Compound  Symmetry  Functional  Result
Co2 N3 Sc1 Sr2  P2/m, no. 10  DFT (r2SCAN)  volume 16.1 Å³/atom
TaNb3Be4B4  Pmm2  DFT (r2SCAN)  magnetic moment 0.00 μB per atom
Cr1 O3 Pt1 Zn1  P3m1, no. 156  r2SCAN+U  E_f -1.62 eV per atom
Fe4 Ge1 O8  P-6m2, no. 187  r2SCAN+U  magnetic moment 0.00 μB per atom